1. Li2CdBr4 (I-42m): r²SCAN+rVV10 lowest optical phonon frequency at Γ 54 cm^-1, highest phonon frequency at Γ with the non-analytical term correction 382 cm^-1, mean polar phonon frequency 110 cm^-1
2. chalcopyrite cadmium germanium diphosphide: r²SCAN+rVV10 lowest optical phonon frequency at Γ 63 cm^-1, highest phonon frequency at Γ with the non-analytical term correction 398 cm^-1, mean polar phonon frequency 258 cm^-1
3. HfNI (P21/m): r²SCAN+D4 lowest optical phonon frequency at Γ 31 cm^-1, highest phonon frequency at Γ with the non-analytical term correction 775 cm^-1
4. Li7Ba3Au2 (P-3m1): DFT-r2SCAN lowest optical phonon frequency at Γ 14 cm^-1, highest Γ-point phonon frequency without LO–TO splitting 366 cm^-1, ν(Ba) for oscillation in unison with its own images 47 cm^-1
5. TiSiS4 (C2/m): r²SCAN+rVV10 lowest optical phonon frequency at Γ 76 cm^-1, highest phonon frequency at Γ with the non-analytical term correction 582 cm^-1
6. KSb(PO4)2 (R-3): r²SCAN+rVV10 lowest optical phonon frequency at Γ 99 cm^-1, highest phonon frequency at Γ with the non-analytical term correction 1297 cm^-1
7. KTlCl2 (Fm-3m): r²SCAN+rVV10 lowest optical phonon frequency at Γ 68 cm^-1, highest phonon frequency at Γ with the non-analytical term correction 192 cm^-1, mean polar phonon frequency 78 cm^-1
8. TlAcTe2 (R-3m): r²SCAN+rVV10 lowest optical phonon frequency at Γ 42 cm^-1, highest phonon frequency 137 cm^-1
9. bismuth oxide iodate (P21/c): r²SCAN+rVV10 lowest optical phonon frequency at Γ 50 cm^-1, highest phonon frequency at Γ with the non-analytical term correction 786 cm^-1, lowest principal static relative permittivity 18.42
10. NaGeNbO5 (P21/c): r²SCAN+rVV10 lowest optical phonon frequency at Γ 68 cm^-1, highest phonon frequency at Γ with the non-analytical term correction 947 cm^-1
11. chalcopyrite zinc germanium diarsenide (I-42d): r²SCAN+rVV10 lowest optical phonon frequency at Γ 73 cm^-1, highest phonon frequency at Γ with the non-analytical term correction 286 cm^-1
12. RbSbTe2 (R-3m): r²SCAN+rVV10 lowest optical phonon frequency at Γ 54 cm^-1, highest phonon frequency at Γ with the non-analytical term correction 165 cm^-1
13. Li2HgCl4 (I-42m): r²SCAN+rVV10 lowest optical phonon frequency at Γ 54 cm^-1, highest phonon frequency at Γ with the non-analytical term correction 429 cm^-1, mean polar phonon frequency 82 cm^-1
14. Hg2(CN)Cl (P4mm): r²SCAN+rVV10 lowest optical phonon frequency at Γ 18 cm^-1, highest phonon frequency at Γ with the non-analytical term correction 2264 cm^-1
15. ordered Rb0.5Li0.5Cl (P4/nmm): r²SCAN+rVV10 lowest optical phonon frequency at Γ 42 cm^-1, highest phonon frequency at Γ with the non-analytical term correction 431 cm^-1, mean polar phonon frequency 108 cm^-1
16. Sc3AsO6 (P-3): r²SCAN+D4 lowest optical phonon frequency at Γ 88 cm^-1, highest phonon frequency at Γ with the non-analytical term correction 791 cm^-1, lowest principal static relative permittivity 9.00
17. LaBr3(ClO2)2 (P-1): r²SCAN+rVV10 lowest optical phonon frequency at Γ -22 cm^-1, highest phonon frequency at Γ with the non-analytical term correction 834 cm^-1
18. Rb2MgGeCl6 (R-3): r²SCAN+rVV10 lowest optical phonon frequency at Γ -6 cm^-1, highest phonon frequency at Γ with the non-analytical term correction 320 cm^-1
19. Mg(BF4)F (Cmc21): r²SCAN+rVV10 lowest optical phonon frequency at Γ 40 cm^-1, highest phonon frequency at Γ with the non-analytical term correction 1177 cm^-1
20. CeBiO3(IO3) (Pca21): r²SCAN+D4 lowest optical phonon frequency at Γ 40 cm^-1, highest phonon frequency at Γ with the non-analytical term correction 780 cm^-1, lowest principal static relative permittivity 19.84
21. PbUO4 (R-3m): r²SCAN+rVV10 lowest optical phonon frequency at Γ 72 cm^-1, highest phonon frequency at Γ with the non-analytical term correction 697 cm^-1
22. FeOCl-type zirconium nitride iodide: r²SCAN+rVV10 lowest optical phonon frequency at Γ 40 cm^-1, highest phonon frequency at Γ with the non-analytical term correction 668 cm^-1, mean polar phonon frequency 154 cm^-1
23. CdCl2 (R-3m): r²SCAN+D4 lowest optical phonon frequency at Γ 133 cm^-1, highest phonon frequency at Γ with the non-analytical term correction 237 cm^-1, lowest principal static relative permittivity 3.76
24. Cs6HgSe4 (P63mc): r²SCAN+rVV10 lowest optical phonon frequency at Γ 30 cm^-1, highest phonon frequency at Γ with the non-analytical term correction 149 cm^-1, mean polar phonon frequency 85 cm^-1
25. Li2HgSeI2 (Cmc21): r²SCAN+rVV10 lowest optical phonon frequency at Γ 25 cm^-1, highest phonon frequency at Γ with the non-analytical term correction 364 cm^-1, mean polar phonon frequency 38 cm^-1
26. Zn2(NH2)F3 (Pnma): r²SCAN+rVV10 lowest optical phonon frequency at Γ 13 cm^-1, highest phonon frequency at Γ with the non-analytical term correction 3519 cm^-1, mean polar phonon frequency 107 cm^-1
27. LuScW2N6 (Cm): r²SCAN+rVV10 lowest optical phonon frequency at Γ 74 cm^-1, highest phonon frequency at Γ with the non-analytical term correction 972 cm^-1
28. wurtzite-stannite Ag2ZnGeS4: r²SCAN+rVV10 lowest optical phonon frequency at Γ 30 cm^-1, highest phonon frequency at Γ with the non-analytical term correction 413 cm^-1
29. Ge3TeI2Br2 (C2): r²SCAN+rVV10 lowest optical phonon frequency at Γ 16 cm^-1, highest phonon frequency at Γ with the non-analytical term correction 206 cm^-1, mean polar phonon frequency 60 cm^-1
30. NaBiTe2 (I41/amd): r²SCAN+rVV10 lowest optical phonon frequency at Γ -73 cm^-1, highest Γ-point phonon frequency without LO–TO splitting 173 cm^-1
31. La2CBr2 (R-3m): r²SCAN+rVV10 lowest optical phonon frequency at Γ -111 cm^-1, highest phonon frequency at Γ with the non-analytical term correction 473 cm^-1
32. Ga2SnSiS6 (P1): r²SCAN+rVV10 lowest optical phonon frequency at Γ 65 cm^-1, highest phonon frequency at Γ with the non-analytical term correction 575 cm^-1, mean polar phonon frequency 102 cm^-1